Calculated properties

Compound	Symmetry	Case	Functional	Remark	Result	observed
Sc2F3Cl3	P-6m2, hexagonal	-	PET-MAD-S 1.6 (machine-learned potential)	without LO-TO splitting	highest Γ-point phonon frequency 418 cm^-1	-
platinum tungsten selenide PtWSe4	P2/m, monoclinic	-	r2SCAN+rVV10	doubtful: it includes the strain energy of another functional's geometry	ΔEf -0.25 eV per atom	-
nickel boride Ni2B	I4/mcm, tetragonal	(110) biaxial strain, ε = -1%	DFT-PBE	-	unit-cell edge length a 4.970 angstrom; c 4.222 angstrom; crystallographic density Dx 8.167 g/cm^3; ⟨dNN⟩ 2.122 angstrom; smallest first-neighbour distance of boron 2.111 angstrom; distance from boron to the furthest atom in its first coordination sphere 2.139 angstrom	unstrained Ni2B (CuAl2 type, I4/mcm): a = 4.993, c = 4.249 Å, density = 7.9 g/cm³
NdAuPb intermetallic	P6_3mc, hexagonal	-	MACE-MPA-0 (machine-learned potential)	-	arithmetic mean of the Voigt and Reuss shear moduli 33.97 GPa; E_Hill 87.01 GPa; C11 131.8 GPa; C12 70.86 GPa; C13 39.99 GPa; C33 72.74 GPa	-
Ba4Sn3PbO12	Im-3m	-	DFT-PBE	-	crystallographic density Dx 7.153 g/cm^3; ⟨dNN⟩ 2.269 angstrom; unit-cell edge length a 8.461 angstrom; mean Pb-site bond distance (CN = 6) 2.169 angstrom	-
PtPb2 intermetallic	P-3m1, trigonal	constrained to the PtSb2 lattice	PBE+D3(BJ)	without LO-TO splitting	highest Γ-point phonon frequency 136 cm^-1	-
vanadium tin selenide VSnSe4	-	2D form, constrained to the TaSnSe4 lattice	PW91	-	electronic DOS in a window of about ±0.2 eV centered on the Fermi energy 0.512 states/eV per atom	-
ordered Ga0.875Al0.125As	Cm, monoclinic	(100) biaxial strain, ε = -1%	PET-OMAD-S (machine-learned potential)	-	mean atomic volume 22.4 Å³ per atom	-
Zn2MgS2Te	Imm2, orthorhombic	-	DFT-PBE	-	ΔEf -0.80 eV per atom	-
Ta3NbSe16I2	F222	+2% uniaxial strain along [001]	DFT-PBEsol	-	distance from tantalum to the furthest atom in its first coordination sphere 2.703 angstrom; mean ε_trans -0.258 %	-
L12 Pt3Cu	-	shear strain of +3.6% between the [110] and [001] directions	DFT (LDA)	doubtful	stress in shear 4.441 GPa	-
HfGeO4	I41/a	+2.25% shear strain between [100] and [001]	HSE06@PBE	-	calculated lowest direct bandgap 6.350 eV	-